Calculated properties

Calculations on Mo2NbSi4V3 (space group Amm2) with HSE06 yield a formation energy of -0.5 eV/atom.
Calculations on O8V2Zn3 (space group Cmce) with HSE06 (remark: doubtful: it includes the strain energy of another functional's geometry) yield a formation energy of -2.0 eV/atom.
With HSE06, we obtain for a sheet of Sn4PtS3Se7 (space group Cm) (1 layer) (remark: doubtful: it includes the strain energy of another functional's geometry) a formation energy of -0.4 eV/atom.
With PET-MAD-S 1.6 (machine-learned potential), we obtain for AuCu3In8 (space group P422) a formation energy of -0.1 eV/atom.
With HSE06, we obtain for AlCuIrNi (space group F-43m) (remark: doubtful: it includes the strain energy of another functional's geometry) a formation energy of -0.5 eV/atom.
Calculations on HfVSn2O8 (space group Immm) with vdW-DF2 yield a formation energy of -2.5 eV/atom.
Calculations on MgTe2 (space group Pnnm) with PET-OMAD-S (machine-learned potential) yield a formation energy of -0.5 eV/atom.
Calculations on a free-standing 2D crystal of Mo4S10Ta (space group Cm) (layer count 1) with SG4 (remark: doubtful: it includes the strain energy of another functional's geometry) yield a formation energy of -1.0 eV/atom.
With PET-OMat-S (machine-learned potential), we obtain for Ge4Lu3Sc (space group Cm) a formation energy of -0.8 eV/atom.
With r2SCAN, we obtain for Sr4Mg2BiP3 (space group Cm) a formation energy of -1.1 eV/atom.
With HSE06, we obtain for BaSr2Pb2Nb4O15 (space group P3m1) a formation energy of -2.7 eV/atom.
Calculations on AgAu3Ca4Pb8 (space group I-42m) with PET-OMat-S (machine-learned potential) (remark: doubtful: it relaxed to a cell whose proportions differ from the given one's by over 8%) yield a formation energy of -0.4 eV/atom.